Simulation summary

hydroxylated α-Al2O3(0001), with 5.1 terminal OH and 5.1 bridging OH per nm², surface Al atom (bonded to 6 O; 3.3 Å below the surface's top heavy atom; one of 14 alike) / HSE06 ΔSCF on r2SCAN+rVV10 geometries / aluminum 2p3/2 core-electron binding energy shift (ΔCEBE) from the same level in the substrate: -0.27 eV